Computed values

LDA run on Nb5VSn2 (space group P-4m2) (remark: doubtful: it includes the strain energy of another functional's geometry) finished: energy of mixing from V3Sn and Nb3Sn in the Pm-3n structure = 25.56 meV/atom